First-principles data

compound; case; theory; distance from the Li atom to its nearest neighbour, N (charge +3) [Å]; displacement of the Li atom from the lattice site (charge +3) [Å]; distance from the Li atom to its nearest neighbour, N (charge 0) [Å]; displacement of the Li atom from the lattice site (charge 0) [Å]; distance from the Li atom to its nearest neighbour, N (charge -1) [Å]; displacement of the Li atom from the lattice site (charge -1) [Å]
beta-silicon nitride; lithium-for-silicon substitution (LiSi); HSE; 2.10; 2.57; 1.84; 0.05; 1.85; 0.07